r2SCAN+rVV10 gives the reaction O-H* + SnBr4 → O-SnBr3* + HBr (first ligand exchange) on α-cristobalite SiO2(101) with 4.9 single silanols per nm² (1.63 nm² cell) a change in the cell's outward dipole (after the step, with any gaseous product gone, from the surface before the step) of 0.18 e Å. DD-RSH-CAM gives the point defect Ru_{Mo} in 2H-MoS2 in P63/mmc, #194 a classical barrier to nonradiative capture (electron capture at charge +1) of 0.94 eV. HSE06 (partly with r2SCAN force constants) + T-matrix and Boltzmann transport predicts that the point defect C_{Al} in α-Al2O3 (charge -1, no free-carrier scattering, 1e20 defects/cm³, averaged over directions) (remark: the same calculation in r2SCAN missed its lab check on dopants that give free carriers; the defect's scattering is probably a little low) has a reduction of the lattice thermal conductivity at 300 K of 24 % and an added thermal resistivity at 300 K of 8.6 m K/kW. rev-vdW-DF2 gives CuH adsorbed on Al/Cu-terminated θ-CuAl2(101) (remark: this method missed its lab check) a formation energy (against Cu(s) and H2(g)) of -0.10 eV. PBEsol on HSE06 geometries gives P_{Si}-Ti_{Hf} in hafnon (HfSiO4) (charge 0, spin 1/2, about C2v symmetry, nucleus: O with 1 Si at 1.63 Å, 1 Ti at 2.10 Å and 1 Hf at 2.25 Å, 2.1 Å from the atom with the most spin, mean of 2 alike) an isotropic ¹⁷O hyperfine coupling a of 5.06 MHz, an axial ¹⁷O hyperfine coupling b (A∥ = a + 2b) of -0.16 MHz, a quadrupole coupling eQVzz/h of ¹⁷O of -3.00 MHz and a net spin on the atom (in its Voronoi cell) of -0.003 electrons. DFT-r2SCAN predicts that a Ga atom (with a share of the trapped electrons; neighbours O at 1.90, 1.94 and 1.99 Å; nearest metal Zn at 2.47 Å; 1.79 Å from the defect) at an O vacancy holding one H (charge -1; as H on metal; the missing O was bonded to 1 Ga and 3 Zn; nearest metals Zn at 1.7 Å, Ga at 1.8 Å, Zn at 2.1 Å, Zn at 2.1 Å and Ga at 3.4 Å) in amorphous 1:3:6 indium-gallium-zinc oxide (remark: not checked against measurements; a learned potential made the glass; it may ionize in a larger cell; metals trap two of the electrons, and in HSE06 such forms are almost never as stable as charge +1; without the cell's charged background, about 0.2 eV higher per unit of positive charge; with the core hole its sign may differ) has an initial-state Ga 1s binding-energy shift (relative to its element's mean in the defect-free film) of -0.22 eV and an initial-state Ga 1s binding-energy shift (relative to the same atom without the defect) of -0.31 eV. HSE06 on r2SCAN geometries gives an O atom (bonded to 1 In and 2 Ga; 2.93 Å from the defect) at an O vacancy (charge +2; the missing O was bonded to 1 Ga and 3 Zn; nearest metals Zn at 2.2 Å, Zn at 2.3 Å, Zn at 2.3 Å, Ga at 2.7 Å and Zn at 3.2 Å) in amorphous 1:1:2 indium-gallium-zinc oxide (remark: such values missed their lab check; a learned potential made the glass) a quadrupole coupling C_Q of ¹⁷O of 5.39 MHz. DFT-HSE06 predicts that a vacancy on the Ge site near the interface of HfO2/SiO2 on Si0.75Ge0.25(001) pseudomorphic to Si (1.7 Å into the Si0.75Ge0.25 from interface 4, the lower (001) face of Si0.75Ge0.25 against SiO2, at a site bonded to 4 Si) (remark: one site in one model; the defect moves or rebonds away from this site) has a net spin moment (charge state -2) of 0.00 μB and a shortest distance across the vacancy, Si-Si (charge state -2) of 2.42 Å. ωB97M-V/C-PCM//B3LYP-D4 gives the reaction SiF3-SiH2OH + HF2⁻ (Si-Si cleavage, aqueous, Si cluster model) (3 further explicit waters, etchant at 1 mol/L, associative path) (remark: this method missed its lab check) a Gibbs energy barrier at 25 °C (largest rise from the reactants or any minimum reached first) of 51.3 kJ/mol and a log10 of the Eyring rate per bond in s⁻¹ (25 °C, 1 mol/L of etchant) of 3.8. binary-encounter-Bethe (BEB) theory on Hartree-Fock orbitals with an ωB97M-V threshold gives gaseous GeMeF2 (name: difluoro(methyl)germanium) (remark: this method missed its lab check) a peak total electron-impact ionization cross section of 7.25 Å². r2SCAN+rVV10//rev-vdW-DF2 predicts that SiFI3* dissociation to SiI3* and F* on Mo/Si-terminated t-MoSi2(110) (remark: the same calculation in rev-vdW-DF2 missed its lab check; the saddle has no imaginary mode on a rigid slab; it probably has a faster way to split; an earlier saddle may be higher) has an activation barrier from the adsorbed reactant of 0.73 eV and an energy of the transition state relative to the gas-phase reactant of -2.29 eV. r2SCAN+rVV10 predicts that a single Cl adatom on W(211) (remark: not checked against measurements; the program warned about an electronic state; the slab's magnetism may be an artefact) has an adsorption energy from the free atom (negative if bound) of -4.992 eV.